First-principles data

formula & symmetry & theory & remark & energy of mixing from Y2Ni2Sn and Y2Co2Sn in the Cmmm structure [meV/atom] \\
\hline
Co3 Ni1 Sn2 Y4 & No. 8 & hybrid DFT (HSE06) & doubtful: it includes the strain energy of another functional's geometry & -43.45 \\